Calculated properties

| formula | symmetry | case | functional | result |
|---|---|---|---|---|
| InPd$_{4}$Sb$_{3}$ | Imm2 | (010) slab, 11.2 Å film | r2SCAN meta-GGA | mean distance to the nearest neighbour 2.676 Å; shortest distance between two atoms 2.594 Å |
| Pd$_{2}$Te$_{3}$ | P$\bar{3}$m1 | (10$\bar{1}$0) slab, 14.2 Å film | r2SCAN meta-GGA | mean distance to the nearest neighbour 2.700 Å; distance between the film's outermost nuclei 13.23 Å; shortest distance between two atoms 2.664 Å |